| formula | space group | system | method | remark | result | experiment |
|---|---|---|---|---|---|---|
| rhombohedral Y2N | R-3m | (11-20) slab, slab thickness = 8.7 Å | DFT (r2SCAN) | - | mean distance to the nearest neighbour 2.289 Å; distance between the film's outermost nuclei 7.155 Å; shortest distance between two atoms 2.194 Å | - |
| LaNiSiN | P4/nmm | (100) surface, 5.7 Å film | optB86b-vdW | doubtful: it includes the strain energy of another functional's geometry | surface energy 1.78 J/m2 | - |
| tetragonal Pt5CdP | P4/mmm | Al on the Cd site (Al_{Cd}), sublattice concentration 1/4 | DFT (r2SCAN) | - | lattice constant a 3.924 Å; lattice constant c 7.054 Å; mean distance from the doped site to its 12 nearest neighbours 2.789 Å; change in volume per atom -1.202 % | - |
| monoclinic NbW5Mo2 | C2/m | neutral W vacancy (V_{W}) (next to 2 Mo, 1 Nb and 5 W), 24-site supercell, all Δμ = 0 relative to the elemental phases | r2SCAN+SOC | doubtful: it includes the strain energy of another functional's geometry | formation energy 4.02 eV | - |
| cubic Ta3Pd | Pm-3n | - | DFT (PBEsol) | - | Poisson's ratio (Hill average) 0.319; longitudinal speed of sound in a polycrystal 4.679 km/s; transverse speed of sound in a polycrystal 2.413 km/s; elastic Debye temperature 313.2 K | - |
| tetragonal NiBiO4 | I4_1md | - | PBEsol+DMFT | - | largest lasting moment of a d shell in the paramagnet 0.832 μB; largest instantaneous moment of a d shell 1.384 μB | - |
| triclinic GeSi3C3Sn | P1 | neutral Si vacancy (V_{Si}) (site 6 of 6), 32-atom supercell | hybrid DFT (HSE06) | - | density of states within about 0.4 eV of the Fermi level 0.147 states/eV per atom | - |
| T′-La2CuO4 | I4/mmm | V substituting for Cu, 1 in 5 | hybrid DFT (HSE06) | doubtful: it includes the strain energy of another functional's geometry | substitution energy -4.69 eV | - |
| tetragonal CrNi2 | I4/mmm | neutral Ni vacancy (V_{Ni}), 27-atom host supercell, Ni-rich regime | DFT (PBEsol) | - | formation energy 2.16 eV | - |
| tetragonal SrIr2In2 | P4/nmm | - | DFT (PBEsol) | - | lowest optical phonon at the zone centre (negative if imaginary) -42.20 cm⁻¹ | - |
| monoclinic Li2MgZrSeS3 | Pm | - | PET-MAD-S 1.6 (machine-learned potential) | - | volume 18.6 Å³/atom | - |
| SnSe | I4/mmm | - | mBEEF | doubtful: it includes the strain energy of another functional's geometry | formation energy -0.31 eV/atom | SnSe (SOL-B): formation enthalpy -22.6 kcal/mol, or -0.49 eV/atom (298 K) |
| orthorhombic SrGe2 | - | neutral Ge vacancy (V_{Ge}) (site 1 of 3), 24-atom host supercell, Ge-rich regime | TM | doubtful: it includes the strain energy of another functional's geometry | formation energy 1.66 eV | - |
| rhombohedral Pb3SnO6 | R-3 | - | r2SCAN+rVV10 | - | electron effective mass 1.76 m_e | - |
| SnPo | F-43m | (110) surface, 7.6 Å film | DFT (PBEsol) | - | calculated band gap 0.30 eV | - |
| orthorhombic Cs2MnSnTe4 | Fddd | (001) slab, slab thickness = 6.3 Å | HISS | - | ionization potential 5.06 eV | - |
| rhombohedral CeC3O6H3 | R3m | neutral Li interstitial (Li_{i}), 26-site supercell, all Δμ = 0 relative to the elemental phases | DFT (r2SCAN) | doubtful: it includes the strain energy of another functional's geometry | formation energy -0.53 eV | - |
| monoclinic Na8Cu5O10 | Cm | neutral Cu vacancy (V_{Cu}) (site 2 of 3), 46-site supercell, all Δμ = 0 relative to the elemental phases | DFT-LDA | doubtful: it includes the strain energy of another functional's geometry | formation energy 0.67 eV | - |
| tetragonal EuGa2Al2 | I4/mmm | neutral Ga-on-Al antisite defect (Ga_{Al}), 25-site supercell, all Δμ = 0 relative to the elemental phases | DFT (PBEsol) | - | formation energy 0.00 eV | - |
| trigonal WMo2CrN4 | P3m1 | C on the N site (C_{N}) (site 5 of 8), 12.5% C substitution | DFT-LDA | doubtful: the average over energy may be far from the value at the Fermi level itself, and can even change the other way | density of states within about 0.4 eV of the Fermi level 0.434 states/eV per atom | - |
| cubic TiV2Mo | F-43m | (110) slab, slab thickness = 4.3 Å | DFT-LDA | - | density of states within about 0.2 eV of the Fermi level 1.782 states/eV per atom | - |
| hexagonal Y6Ga2Al | P-62m | - | HSE12s | - | density of states within about 0.2 eV of the Fermi level 1.111 states/eV per atom | - |
| monoclinic Ca2CuF8 | C2/m | - | DFT (PBEsol) | - | shear modulus (Hill average) 18.89 GPa; Young's modulus (Hill average) 51.88 GPa; largest spin moment on one atom 0.501 μB; Poisson's ratio (Hill average) 0.373; longitudinal speed of sound in a polycrystal 5.182 km/s; transverse speed of sound in a polycrystal 2.331 km/s | - |
| orthorhombic ZrSc2RhCu2Al3 | Amm2 | - | BLYP | doubtful: it includes the strain energy of another functional's geometry | formation energy -0.61 eV/atom | - |
| Cs2CaCdI6 | - | (10-10) film, about 7 Å thick | TASK | - | calculated band gap 3.91 eV | - |
| monoclinic GaTaO4 | C2/m | - | PET-MAD-S 1.6+D3(BJ) (machine-learned potential) | - | volume 12.4 Å³/atom | - |
| rhombohedral K5AuBi2 | R-3m | neutral K-on-Au antisite defect (K_{Au}), 32-site supercell, all Δμ = 0 relative to the elemental phases | DFT (PBEsol) | - | formation energy 1.30 eV | - |
| trigonal HfRhP | P31m | - | SG4 | - | density of states within about 0.4 eV of the Fermi level 0.454 states/eV per atom | - |
| monoclinic Sr2CaPt7Si2 | C2/m | neutral Pt vacancy (V_{Pt}) (site 2 of 3), 36-atom supercell | HSEsol | - | density of states within about 0.4 eV of the Fermi level 0.297 states/eV per atom | - |
| orthorhombic Mg2Cd2HgTe5 | Imm2 | (100) slab, slab thickness = 9.2 Å | hybrid DFT (HSE06) | - | mean distance to the nearest neighbour 2.767 Å; distance between the film's outermost nuclei 7.414 Å; shortest distance between two atoms 2.738 Å | - |
| CrIrAl2 | Fm-3m | (110) surface, 6.4 Å film | DFT-LDA | - | magnetic moment 0.86 μB/atom | - |
| PdAl2 | Fm-3m | Pb substituting for Pd, 1 in 16 | DFT (r2SCAN) | - | substitution energy 2.61 eV | - |